fluorinated α-Al2O3(0001), with 15.3 F per nm², ligand transfer F* + GeCl4 → Cl* + GeFCl3, which hands Cl to a top Al atom (originally bonded to 3 O and 3 F), 1.37 nm² cell by r2SCAN+rVV10 (remark: not checked against measurements; a surface atom is also pulled from its site) => energy of reaction from the isolated reactants to the adsorbed products, without desorption 2.22 eV
bare Mo(110) slab, reaction MoO2Cl2 → MoO2Cl* + Cl* at a full inhibitor layer of trimethoxy(phenyl)silane (bound by SiPh(OMe)3 → SiC9H13O3* + ½ H2; 1.3 per nm²), 1.54 nm² cell by r2SCAN+rVV10 (remark: not checked against measurements) => E(adsorbed products) − E(separated reactants) -5.27 eV
bare Co(0001) slab, reaction Hf(NMe2)4 → Hf(NMe2)3* + NMe2* (Hf(NMe2)4 = tetrakis(dimethylamido)hafnium) at a full inhibitor layer of ethanol (bound by EtOH → C2H5O* + ½ H2; 5.4 per nm²), less one molecule per cell,, 1.47 nm² cell by rev-vdW-DF2//r2SCAN+rVV10 (remark: not checked against measurements; the reference layer relaxed to a lower form) => E(adsorbed products) − E(separated reactants) 1.42 eV
bare Cu(111), reaction HfCp(NMe2)3 → C11H22HfN3* + H* (by C-H scission; HfCp(NMe2)3 = (cyclopentadienyl)tris(dimethylamido)hafnium) at a full inhibitor layer of benzenethiol (bound by PhSH → C6H5S* + ½ H2; 5.4 per nm²), less one molecule per cell,, 1.48 nm² cell by optB88-vdW//r2SCAN+rVV10 (remark: not checked against measurements; a product has no bond to the surface, and might desorb; a surface atom is drawn up, over an unknown barrier) => E(adsorbed products) − E(separated reactants) 0.63 eV
bare W(110) slab, reaction MoCl5 → MoCl4* + Cl* at a full inhibitor layer of benzotriazole (bound by benzotriazole → C6H5N3*; 2.0 per nm²), 1.48 nm² cell by rev-vdW-DF2//r2SCAN+rVV10 (remark: not checked against measurements; its electronic state is in doubt; the inhibitors move aside, over an unknown barrier) => E(adsorbed products) − E(separated reactants) -4.65 eV
amorphous HfO2 with 6.7×10¹⁴ OH/cm², reaction C4H4N* + H2O → pyrrole + OH* at a full inhibitor layer of pyrrole (bound by pyrrole + OH* → C4H4N* + H2O; 3.3 per nm²), 1.19 nm² cell by ωB97M-V//r2SCAN+rVV10 (remark: r2SCAN+rVV10 missed its lab check on layers' densities and losses; one patch of a glass that a learned potential made) => E(adsorbed products) − E(separated reactants) -1.17 eV, overall reaction energy, separated reactants to separated products -0.19 eV, gaseous product desorption energy 0.98 eV
rutile TiO2(110) slab chlorinated to 2.6 terminal Cl and 2.6 bridging Cl per square nanometer, etch step *TiCl2 + *O + HF(g) + HF(g) → *TiCl2-F + *O-H + HF(g) (HF splitting its H-F bond over TiCl2 and O, with a second HF as the proton's relay), at a site where one Ti atom starts bonded to O at 1.83, O at 1.84, O at 1.96, O at 2.01, Cl at 2.47, Cl at 2.50 Å, 1.15 nm² cell by RPBE//r2SCAN+rVV10 (remark: not checked against measurements; includes the strain of a crowded layer; other bonds change too; sensitive to the slab's thickness; the product isn't quite the equation's) => overall reaction energy, separated reactants to separated products 0.23 eV, energy of reaction from the isolated reactants to the adsorbed products, without desorption -0.09 eV, energy change on desorption of the gaseous product 0.33 eV
β-Si3N4(0001) surface terminated with 6.0 Si-H and 6.0 NH groups per nm², reaction Si-H* + aniline → Si-NHPh* + H2, 1.50 nm² cell by rev-vdW-DF2//r2SCAN+rVV10 (remark: not checked against measurements) => E(adsorbed products) − E(separated reactants) -0.68 eV, overall reaction energy, separated reactants to separated products -0.59 eV, gaseous product desorption energy 0.09 eV
Si(100)-(2×1):Br with one Br on each dimer atom, etch step (*Si)2SiBr2 → the surface without it + SiBr2(g) (SiBr2 leaving; once the site has reacted with 1 HBr), 1.18 nm² cell by rev-vdW-DF2//r2SCAN+rVV10 (remark: r2SCAN+rVV10 missed its lab check on desorption; includes the strain of a crowded layer) => ΔE_rxn including desorption of the products 1.83 eV, energy change on desorption of the gaseous product 0.50 eV
the reaction CH3NHC* → CH3NC* + H* on Si-terminated MnP-type RhSi(011) (axes b < a < c) by r2SCAN+rVV10//rev-vdW-DF2 (remark: not checked against measurements) => ΔE_rxn (species adsorbed separately) -0.01 eV
loss of one H atom from adsorbed CH3CHCHCH2 to the Ru(10-15) surface, leaving CH2CHCHCH2* and H* by RPBE//rev-vdW-DF2 (remark: not checked against measurements) => ΔE_rxn (species adsorbed separately) -0.44 eV
formation of CH2* and NH2* from CH2NH2* on (021)-oriented C49-TiSi2 with silicon termination (axis convention a < c < b) by optB88-vdW//rev-vdW-DF2 (remark: not checked against measurements) => ΔE_rxn (species adsorbed separately) -0.82 eV